{"formula": "Ba1 Cu2 S3 Sr1", "sg": "Pnma", "xc": "r2SCAN meta-GGA", "formation energy from the elements [eV/atom]": -1.46}
{"formula": "Mo1 O5 Zr1", "sg": "C2/c", "xc": "HSE06 hybrid DFT", "theoretical smallest direct band-gap energy E_g,dir [eV]": 3.62}
{"formula": "α-niobium(IV) oxide", "case": "ISPIN = 1", "xc": "r2SCAN meta-GGA", "formation energy from the elements [eV/atom]": -2.79, "measured": "NbO2 (I41/a): formation enthalpy = -194 kcal/mol, or -2.8 eV/atom (298 K)"}
{"formula": "Li1 Te2 V1", "sg": "C2/m", "xc": "r2SCAN meta-GGA", "net spin moment [μB per atom]": 0.51}
{"formula": "Hf1 P2 Se6", "sg": "P42/m", "xc": "r2SCAN+rVV10", "formation energy from the elements [eV/atom]": -0.54}
{"formula": "Ti1 Zn4 Zr1", "sg": "F-43m", "case": "double counting: fixed, bands: r2scan, kelvin: 600", "xc": "r2SCAN+DMFT at 600 K with a fixed double counting, paramagnetic", "charge gap of the paramagnetic DMFT solution [eV]": 0.0, "max. long-lived local moment m_z (DMFT, PM phase) [μB]": 0.92, "maximum instantaneous local moment along a single axis (DMFT) [μB]": 1.87}
{"formula": "Au1 Cu1 O4 Se1", "sg": "P1", "xc": "r2SCAN+rVV10", "largest local moment [μB]": 0.70, "magnetization [T]": 0.00, "abs(P(E_F)) [%]": 0.00, "energy advantage of parallel spin alignment over the best alternative arrangement [meV per magnetic atom]": -10}
{"formula": "Co1 V3", "sg": "Fm-3m", "xc": "r2SCAN meta-GGA", "largest local moment [μB]": 1.32, "magnetization [T]": 0.19, "abs(P(E_F)) [%]": 25, "energy advantage of parallel spin alignment over the best alternative arrangement [meV per magnetic atom]": 11.6}
{"formula": "Ni2 O6 Ru1 Sc1", "sg": "R3", "case": "(10-17) surface plane", "xc": "r2SCAN+U", "remark": "may be polar", "specific surface energy [J/m^2]": 1.44}
{"formula": "Cu1 Hf2 Ir1", "sg": "Fm-3m", "xc": "r2SCAN meta-GGA", "formation energy from the elements [eV/atom]": -0.60}
{"formula": "Bi2 Ta5 V1", "sg": "I4/mcm", "xc": "r2SCAN+rVV10", "volume per atom [Å3/atom]": 19.0}
{"formula": "In1 S2 Sc1", "sg": "R-3m", "xc": "G0W0 from r2SCAN (with r2SCAN's spin-orbit coupling added)", "theoretical E_g,dir − E_g (G0W0+SOC) [eV]": 1.43}
{"formula": "C1 Ti2 Zr1", "sg": "C2/m", "xc": "r2SCAN meta-GGA", "crystallographic density D_x [g/cm^3]": 5.32, "decomposition energy ΔE_d (compound minus competing phases) [meV atom⁻¹]": 31, "cohesive energy E_c [eV/atom]": 6.20, "D(E_F) [per eV per atom]": 0.60}
{"formula": "Bi1 Sc1 Se3", "sg": "Pnma", "xc": "r2SCAN+rVV10", "formation energy from the elements [eV/atom]": -1.15}
{"formula": "In1 Si1 Zn3", "sg": "P-1", "xc": "r2SCAN meta-GGA", "net spin moment [μB per atom]": 0.00}
{"formula": "Au3 La1 Zn5", "sg": "P4/nmm", "xc": "r2SCAN meta-GGA", "volume per atom [Å3/atom]": 18.1}